{"compound": "ordered In₀.₅Al₀.₅P", "space_group": "Pmc2₁", "system": "(010) face, 20.8 Å film", "method": "PBEsol", "surface energy γ [J m-2]": 0.67}
{"compound": "SbAsP₂", "space_group": "P1", "system": "two-dimensional (2D) nanosheet, 2 layers", "method": "LDA", "remark": "doubtful", "electron affinity χ [eV]": 3.90}
{"compound": "GaAl₅N₆", "space_group": "R3", "system": "V_N[0] center (site 4 of 4), 48-atom cell", "method": "PBE", "total spin magnetic moment of the cell [μB]": 0.999, "largest atomic spin magnetic moment [μB]": 0.185}
{"compound": "Sc₃AlIn₂N₆", "space_group": "Pmm2", "method": "r2SCAN", "enthalpy of formation [eV/atom]": -1.23}
{"compound": "pyrite-type PtP₂", "space_group": "Pa-3", "method": "PBEsol", "enthalpy of formation [eV/atom]": -0.79}
{"compound": "NaTh₃", "space_group": "Pm-3m", "method": "r2SCAN+SOC", "remark": "doubtful", "mean magnitude of the group velocity on the Fermi surface [10⁵ m/s]": 3.442}
{"compound": "ordered Hf₀.₅Zr₀.₅Cl₄", "space_group": "P2", "method": "PET-OMAD-S+D3(BJ) (machine-learned potential)", "atomic volume [Å^3/atom]": 25.5}
{"compound": "ordered W₀.₅Mo₀.₅N", "space_group": "P3m1", "system": "(11-20) face, 5.8 Å film", "method": "PBEsol", "ionization potential [eV]": 4.18}
{"compound": "CaF2-type CoSi₂", "system": "V_Si[0] center, 24-atom cell, Co-rich", "method": "MACE-MPA-0 (machine-learned potential)", "E_f [eV]": 1.50}
{"compound": "ordered Si₂.₅Ge₁.₅C", "space_group": "I-4m2", "system": "(100) face, 3.6 Å film", "method": "PBEsol", "work function φ [eV]": 4.48}
{"compound": "TaMoSe₄", "space_group": "Cm", "method": "PBE+D3(BJ)", "mean interlayer distance [Å]": 6.202}
{"compound": "TiSnS4", "space_group": "P2/m", "method": "LDA", "atomic volume [Å^3/atom]": 19.5}
{"compound": "GaS", "space_group": "R3m", "system": "two-dimensional (2D) nanosheet, 2 layers", "method": "PBE+D3", "ionization potential [eV]": 5.79, "experiment": "GaS (P63/mmc): ionisation energy = 6.5 eV"}
{"compound": "ordered ZrSSe₀.₅Te₀.₅", "space_group": "Pm", "system": "two-dimensional (2D) nanosheet, 1 layer", "method": "PBE+D3(BJ)", "remark": "doubtful", "N(E) within ~0.2 eV of E_F [states/eV per atom]": 0.126}
{"compound": "ScGa₂Al₃N₆", "space_group": "C2/m", "method": "PET-OMat-S (machine-learned potential)", "enthalpy of formation [eV/atom]": -0.94}
{"compound": "NiSi", "space_group": "Pmmn", "system": "(100) face, 8.8 Å film", "method": "PBEsol", "work function φ [eV]": 4.86, "experiment": "NiSi (Pnma): work function = 4.84 eV (approximate value)"}
{"compound": "HfWO₄", "space_group": "P2₁/c", "method": "PBE", "remark": "doubtful: it includes the strain energy of another functional's geometry", "enthalpy of formation [eV/atom]": -2.50}
{"compound": "tetragonal CuI", "system": "two-dimensional (2D) nanosheet, 2 layers", "method": "r2SCAN+D3(BJ)", "cleaving energy [J m-2]": 0.30}
{"compound": "ordered Si₀.₅Sn₀.₅", "space_group": "P3m1", "system": "Siᵢ[0] center, 24-atom cell, Si-rich", "method": "SCAN", "remark": "doubtful: it includes the strain energy of another functional's geometry", "E_f [eV]": 3.74}
{"compound": "beta-Ge₃N₄", "system": "(0001) face, 4.6 Å film", "method": "PBE+D3", "remark": "doubtful: it includes the strain energy of another functional's geometry", "surface energy γ [J m-2]": 2.19}
{"compound": "ordered Cd₀.₅Zn₀.₅Se", "space_group": "P3m1", "system": "(11-20) face, 6.2 Å film", "method": "HSE06@PBE", "ionization potential [eV]": 6.46}
{"compound": "ordered Na₀.₅Li₀.₅NbO₃", "space_group": "R3", "system": "Mg_Na center, 1 in 4", "method": "PBEsol", "remark": "doubtful: it includes the strain energy of another functional's geometry", "substitution energy [eV]": -0.52}
{"compound": "Heusler MnCo2Si", "space_group": "Fm-3m", "system": "(110) surface, 7.9 Å film", "method": "vdW-DF2", "work function φ [eV]": 4.68}
{"compound": "GeSb₂S₂Te₂", "space_group": "R3m", "system": "two-dimensional (2D) nanosheet, 1 layer", "method": "rev-vdW-DF2", "remark": "doubtful", "electron affinity χ [eV]": 4.40}